First-principles data

Ru3GeSi2 in P4/mmm, (110) surface, 4.2 Å film | DFT-r2SCAN | surface energy: 1.73 J/m²
Co3Ni in Pmmn, (100) surface, 11.9 Å film | r²SCAN+rVV10 | surface energy: 2.68 J/m²
(100)-oriented Cu2SiTe3 surface in Imm2, No. 44, film 8.4 angstroms in thickness | DFT-HSE06 (remark: doubtful: it includes the strain energy of another functional's geometry) | surface energy: 0.28 J/m²
(110)-oriented Co4Ni3 surface in Immm, No. 71, film 4.0 angstroms in thickness | PBEsol+SOC | surface energy: 2.35 J/m²
CdHgSSe in Pmn21, (100) surface, 4.2 Å film | PET-OMAD-S (machine-learned potential) | surface energy: 0.22 J/m²
CaLa2ZrO6 in R-3, (10-10) surface, 6.9 Å film | DFT-r2SCAN | surface energy: 1.11 J/m²
Zr2Al3 in P4/m, (110) surface, 18.7 Å film | HSE12s (remark: doubtful: it includes the strain energy of another functional's geometry) | surface energy: 2.28 J/m²
(11-20)-oriented Ru2CoNi surface in P-6m2, No. 187, film 7.8 angstroms in thickness | OFR2 (remark: doubtful: it includes the strain energy of another functional's geometry) | surface energy: 2.97 J/m²
(100)-oriented zircon-type YbVO4 surface, film 3.5 angstroms in thickness | DFT-PBEsol | surface energy: 0.71 J/m²
(010)-oriented InGaAl2P2Sb2 surface in Cm, No. 8, film 8.3 angstroms in thickness | DFT-r2SCAN | surface energy: 0.47 J/m²
(110)-oriented Ag7Cu3 surface in P4mm, No. 99, film 8.0 angstroms in thickness | optPBE-vdW (remark: doubtful: it includes the strain energy of another functional's geometry) | surface energy: 1.03 J/m²
(101)-oriented MoPt surface in P4/mmm, No. 123, film 11.3 angstroms in thickness | DFT-r2SCAN | surface energy: 2.37 J/m²
(11-20)-oriented Ca2AsI surface in R-3m, No. 166, film 4.3 angstroms in thickness | DFT-PBEsol | surface energy: 0.62 J/m²
(010)-oriented La2Fe2Al2C surface in C2/m, No. 12, film 4.2 angstroms in thickness | DFT-HSE06 (remark: doubtful: it includes the strain energy of another functional's geometry) | surface energy: 1.49 J/m²
(10-10)-oriented ζ′-Au5Sn surface, film 7.4 angstroms in thickness | DFT-PBEsol | surface energy: 0.98 J/m²
(110)-oriented CoCr2Te4 surface in C2/m, No. 12, film 11.2 angstroms in thickness | MACE-MPA-0 (machine-learned potential) | surface energy: 0.48 J/m²
(110)-oriented Ti3IrRh2 surface in P4/mmm, No. 123, film 8.2 angstroms in thickness | DFT-r2SCAN | surface energy: 2.12 J/m²
TiNbPdZn in P4mm, (110) surface, 7.9 Å film | r²SCAN+D3(BJ) | surface energy: 2.28 J/m²
(110)-oriented Ga2AlN3 surface in C2221, No. 20, film 12.7 angstroms in thickness | DFT (LDA) (remark: doubtful: it includes the strain energy of another functional's geometry) | surface energy: 3.71 J/m²
(110)-oriented Sr2SnO4 surface in Cmce, No. 64, film 7.8 angstroms in thickness | DFT-PBEsol | surface energy: 1.10 J/m²
(0001)-oriented Nb2Co3Zn2 surface in R-3m, No. 166, film 6.3 angstroms in thickness | BLYP (remark: doubtful: it includes the strain energy of another functional's geometry) | surface energy: 0.88 J/m²
(110)-oriented TiTaNbRh surface in F-43m, No. 216, film 6.7 angstroms in thickness | GAM (remark: doubtful: it includes the strain energy of another functional's geometry) | surface energy: 2.66 J/m²
(11-20)-oriented BaCaAu2As2 surface in P-3m1, No. 164, film 8.9 angstroms in thickness | DFT-HSE06 (remark: doubtful: it includes the strain energy of another functional's geometry) | surface energy: 0.73 J/m²
(110)-oriented Ba4MgIn surface in P4/mmm, No. 123, film 12.0 angstroms in thickness | DFT-HSE06 (remark: doubtful: it includes the strain energy of another functional's geometry) | surface energy: 0.38 J/m²
(100)-oriented CaPd4In2 surface in I4/mcm, No. 140, film 7.9 angstroms in thickness | DFT-PBEsol | surface energy: 1.30 J/m²
Ir3Se2Te4 in C2/m, (110) surface, 7.7 Å film | PET-OMat-S (machine-learned potential) | surface energy: 0.95 J/m²
(010)-oriented CsTlTeSe2 surface in C2/m, No. 12, film 10.7 angstroms in thickness | MACE-MPA-0+D3(BJ) (machine-learned potential) | surface energy: 0.26 J/m²
(100)-oriented MgTaRh2 surface in I4/mmm, No. 139, film 6.3 angstroms in thickness | DFT-HSE06 (remark: doubtful: it includes the strain energy of another functional's geometry) | surface energy: 2.16 J/m²
Cd2Zn3Se5 in I-4m2, (100) surface, 8.2 Å film | DFT-r2SCAN | surface energy: 0.38 J/m²
(11-20)-oriented MoGe2 surface in P6222, No. 180, film 8.8 angstroms in thickness | PET-OMat-S (machine-learned potential) | surface energy: 1.17 J/m²
Ga2AlBAs4 in Cm, (010) surface, 5.7 Å film | HISS (remark: doubtful: it includes the strain energy of another functional's geometry) | surface energy: 0.83 J/m²
MnCo5Ga4 in P4/mmm, (110) surface, 4.0 Å film | DFT-HSE06 (remark: doubtful: it includes the strain energy of another functional's geometry) | surface energy: 0.97 J/m²